Calculated properties

| Formula | Space group | Method | Result |
|---|---|---|---|
| Sr8Fe2As2Se7 | C2/m | r2SCAN+rVV10 | theoretical density 4.76 g cm⁻³; energy relative to the most stable decomposition products 49 meV/atom; crystal binding energy relative to isolated atoms 4.53 eV per atom; electronic DOS g(EF) 0.13 per eV per atom |
| Sr2ScPaO6 | P2_1/c | r²SCAN | theoretical density 6.24 g cm⁻³; crystal binding energy relative to isolated atoms 6.75 eV per atom |
| Be4MnN4F | I-4 | r2SCAN+rVV10 | theoretical density 3.39 g cm⁻³; energy relative to the most stable decomposition products 130 meV/atom; crystal binding energy relative to isolated atoms 5.18 eV per atom |
| RuICl7 | C2 | r2SCAN+rVV10 | theoretical density 3.22 g cm⁻³; energy relative to the most stable decomposition products 19 meV/atom; crystal binding energy relative to isolated atoms 2.50 eV per atom |
| AsBrCl4 | Pmmn | r2SCAN+D4 | theoretical density 2.80 g cm⁻³; energy relative to the most stable decomposition products 86 meV/atom |
| Ta2As | Pnma | r²SCAN | theoretical density 14.36 g cm⁻³; energy relative to the most stable decomposition products 113 meV/atom; crystal binding energy relative to isolated atoms 6.63 eV per atom; electronic DOS g(EF) 0.47 per eV per atom |
| Y2NiFeO6 | P2_1/c | r2SCAN+U | theoretical density 5.88 g cm⁻³ |
| PbPt2I6 | C2/m | r2SCAN+rVV10 | theoretical density 6.52 g cm⁻³; crystal binding energy relative to isolated atoms 2.91 eV per atom |